Simulation summary

Within r2SCAN+rVV10, one cadmium atom on free-standing monolayer 1H-MoSe2 with oxygen in place of one selenium of the upper face (relaxed adsorption geometry, approach from above, periodic sheet of 81 atoms) is found to have a HOMO energy relative to the vacuum level on the atom's side of -5.33 eV and an E_LUMO − E_vac (atom side) of -4.12 eV.